DFT results

According to r2SCAN+rVV10, the reaction O-H* + SnMe(NMe2)3 → O-SnMe(NMe2)2* + HNMe2 (first ligand exchange) on hydroxylated α-Al2O3(0001), with 15.3 bridging OH per nm² (1.37 nm² cell) (remark: not checked against measurements; includes a rearrangement after desorption; other bonds change too) has a ΔE for desorption of the volatile product of -0.90 eV.
At the RPBE//r2SCAN+rVV10 level, the etch step (*O)2SiF2 + HF(g) + H2O(g) → (*O)SiF3 + *OH + H2O(g) (HF breaking the Si-O back bond, with H2O as the proton's relay; once the site has reacted with 1 HF) on NH2-terminated α-cristobalite SiO2(101) at 4.9 NH2 nm⁻² (cell area 1.63 nm²) (remark: not checked against measurements; a better way to the gas may need less; the surface is metastable, as it has a lower form) shows an energy required to desorb the volatile reaction product of 0.20 eV.